DFT results

When a Ti dopant on a Sc site (6-fold site) in intermetallic Sc2Ir [Fd-3m, cubic] (1 out of 16) is calculated with r²SCAN, the DOS within ~0.4 eV of EF is 0.786 states/eV per atom.
We ran r²SCAN on a Cl dopant on a S site (site 2 of 2) in Y8C3NS4 [R-3m, rhombohedral] (1 out of 8) and found that its DOS within ~0.4 eV of EF is 0.184 states/eV per atom.
We ran r2SCAN+SOC on a Pb dopant on a Bi site (next to 1 Bi, 6 Ca and 1 Zn) in intermetallic Ca2Zn2Bi3 [P-1, triclinic] (1 out of 12) and found that its DOS within ~0.4 eV of EF is 0.159 states/eV per atom.
When a Sn dopant on a Ga site in a sheet of Ni3GaTe2 (nickel gallium telluride) (dopant: Sn, 25%) is calculated with MS0, the DOS within ~0.4 eV of EF is 0.556 states/eV per atom.
We ran r²SCAN on Ni substituting for Ir in Ru2IrCo [P-6m2] (12.5% Ni) and found that its DOS within ~0.4 eV of EF is 1.025 states/eV per atom, its spin polarisation near the Fermi level is 1.62 %, its total spin moment ms of the cell is 14.67 Bohr magnetons and its highest spin moment of any atom is 1.770 Bohr magnetons.
When an Au dopant on a Cu site in intermetallic Nb2Ni9Cu [P4/mmm, tetragonal] (1 out of 4) is calculated with rMS-RPBEl, the DOS within ~0.4 eV of EF is 0.651 states/eV per atom.
We ran r²SCAN on Zn substituting for Al (4-fold site) in Sr2Pt4CuAl3 [P-4m2] (1 in 12) and found that its DOS within ~0.4 eV of EF is 0.412 states/eV per atom.
When ZrPt4Pd [Cmcm] is calculated with r2SCAN+SOC, the DOS within ~0.4 eV of EF is 0.610 states/eV per atom.
When B2 VRu [Pm-3m] is calculated with TM (remark: doubtful: the cells may be in different spin or electronic states, so their differences needn't come from the stated change), the DOS within ~0.4 eV of EF is 1.599 states/eV per atom.
When neutral antisite Se on the Te sublattice in PtTiSe3Te [P3m1, trigonal] (supercell size: 24 atoms) is calculated with r2SCAN+D3(BJ), the DOS within ~0.4 eV of EF is 0.389 states/eV per atom.
We ran GGA-PBEsol on Cs substituting for Fr in Fr2CoF6 [Fm-3m] (25% Cs) and found that its DOS within ~0.4 eV of EF is 0.483 states/eV per atom, its spin polarisation near the Fermi level is -91.14 %, its total spin moment ms of the cell is 2 Bohr magnetons and its highest spin moment of any atom is 0.771 Bohr magnetons.
When a B dopant on a N site in marcasite-type ruthenium dinitride (1 out of 16) is calculated with BEEF-vdW, the DOS within ~0.4 eV of EF is 0.459 states/eV per atom.